Simulation summary

- magnesium metavanadate (No. 12), -1.2% uniaxial strain parallel to [100]: HSE06 (remark: doubtful: a label or description may not fit the structure that was computed) theoretical smallest direct gap 4.324 eV